| formula | symmetry | theory | remark | net magnetic moment [μB per atom] |
|---|---|---|---|---|
| Cu3Na5HAs4O16 | P-1, no. 2 | r²SCAN+U | - | 0.0 |
| Al3Zr3C5 | P6_3/mmc, no. 194 | r²SCAN | - | 0.0 |
| ZnSiBi2 | P-4m2, no. 115 | r²SCAN+rVV10 | - | 0.0 |
| NiZnGeO4 | P4_122, no. 91 | r²SCAN+U | - | 0.0 |
| ordered HgSnSb1.5P0.5 | C2, no. 5 | r²SCAN+rVV10 | - | 0.0 |
| GaZnPr | P6_3/mmc, no. 194 | r²SCAN | 4f moments left out | 0.0 |
| In8CoCa2 | P4/mmm, no. 123 | r²SCAN | - | 0.0 |
| Ti2ScN2 | Immm, no. 71 | r²SCAN | - | 0.0 |
| W3O8 | Pbam, no. 55 | r²SCAN+U | - | 0.0 |
| ZrTaSi | I4/mmm | r²SCAN | - | 0.0 |
| In2Au4Pd | Cmmm, no. 65 | r²SCAN | - | 0.0 |
| Ni2HoSi3 | I4/mmm, no. 139 | r²SCAN | 4f moments left out; the magnetic order is undecided | 0.0 |